Simulation summary

[rev-vdW-DF2] rhombohedral Ti2Te2P (space group R-3m), 2D slab, 2-layer slab: work function = 5.15 eV
[hybrid DFT (HSE06)] Ta2Al, (101) film, about 10 Å thick: work function = 4.20 eV
[SOGGA] hexagonal Ca2Cu3Zn (space group P63/mmc), (10-10)-oriented surface, 13.8-Å-thick slab: work function = 2.56 eV
[DFT (r2SCAN)] tetragonal La8Zn (space group I4/mmm), (110)-oriented surface, 15.1-Å-thick slab: work function = 2.89 eV
[DFT (r2SCAN)] orthorhombic Rh6CuAl5 (space group Cmmm), (010)-oriented surface, 12.6-Å-thick slab: work function = 4.85 eV
[MS-B86bl] ZrTiAs2 (space group R3m), (11-20) surface, 7.3 Å film: work function = 3.95 eV
[r²SCAN+rVV10] cubic MgNbRuAl (space group F-43m), (110)-oriented surface, 17.7-Å-thick slab: work function = 4.29 eV
[DFT (r2SCAN)] Mn2Rh6B (space group Fm-3m), (111) surface, 13.4 Å film: work function = 4.74 eV
[r²SCAN+rVV10] monoclinic Ti4CoAl3 (space group Cm), (010)-oriented surface, 4.5-Å-thick slab: work function = 3.56 eV
[DFT (PBEsol)] MgLaPd2Ge2, (10-10)-oriented film, thickness: approx. 8 Å, indexing: ordered cell, substitution: Ni for outermost Pd: work function = 3.74 eV
[DFT (r2SCAN)] RhNi5Cu6 (space group P2/m), (001) surface, 6.1 Å film (remark: doubtful): work function = 4.97 eV
[DFT (PBEsol)] orthorhombic YScIr (space group Pnma), (001)-oriented surface, 4.3-Å-thick slab: work function = 2.80 eV
[BEEF-vdW] rhombohedral Sr2NiCu (space group R3m), (11-20)-oriented surface, 8.3-Å-thick slab: work function = 2.92 eV
[DFT (r2SCAN)] monoclinic PtSbAs (space group P21/c), (001)-oriented surface, 12.5-Å-thick slab: work function = 4.95 eV
[hybrid DFT (HSE06)] monoclinic Co2Pt2Ni5 (space group C2/m), (001)-oriented surface, 10.8-Å-thick slab: work function = 4.63 eV
[hybrid DFT (HSE06)] Ca2NiCuSn4 (space group Amm2), (010) surface, 4.4 Å film (remark: doubtful): work function = 3.59 eV
[DFT (r2SCAN)] Pt4Ni (space group I4/m), (110) surface, 8.6 Å film: work function = 5.42 eV
[vdW-DF-cx] Pd2Te2SeS, point defect Br_Se in a sheet, substitution level 1/4 (remark: doubtful): work function = 6.02 eV
[DFT (PBEsol)] hexagonal Nb3Se4 (space group P63/m), (0001)-oriented surface, 6.9-Å-thick slab: work function = 4.42 eV
[DFT (r2SCAN)] PdAg4Sn (space group C2/m), (010) surface, 8.5 Å film: work function = 4.47 eV
[HSE06+D3(BJ)] monoclinic HfTaSe2Te2 (space group C2/m), 2D slab, 2-layer slab: work function = 4.51 eV
[r²SCAN+D4+SOC] monoclinic Ga5Al7 (space group C2/m), (100)-oriented surface, 13.1-Å-thick slab: work function = 4.28 eV
[optB88-vdW] rhombohedral Sc4Ir2Rh (space group R-3m), (0001)-oriented surface, 14.6-Å-thick slab: work function = 2.35 eV
[optB88-vdW] orthorhombic TiCo5 (space group Cmmm), (100)-oriented surface, 3.5-Å-thick slab (remark: doubtful): work function = 3.96 eV